Calculations on an O atom (bonded to 2 In and 1 Ga at 1.92 to 2.21 Å) in amorphous InGaZnO4 (cooled at 270 K/ps) (defect-free, quenched sample 4) with r²SCAN (remark: such values missed their lab check; a learned potential made the glass; the sign means little, as η is near 1) yield an oxygen-17 quadrupolar coupling C_Q of 5.02 MHz and an asymmetry η$_Q$ of the quadrupole coupling tensor of 0.99.